Simulation summary

Crystal  Space group  Case  Theory  Remark  Energy difference ΔE relative to the calculation started from ferromagnetic (FM) order [meV per Co atom]
Co5 Ga1  Cmmm  no spin  MS0  doubtful: it includes the strain energy of another functional's geometry  442.4
Co2 Pt1 W1  I-4m2  no spin  OFR2  doubtful: it includes the strain energy of another functional's geometry  67.15
B2 Co1 Ga1 O6  R-3  no spin  CAM-B3LYP  doubtful: it includes the strain energy of another functional's geometry  -497.0
LaCo2P  Cmmm  no spin  GAM  doubtful: it includes the strain energy of another functional's geometry  7.86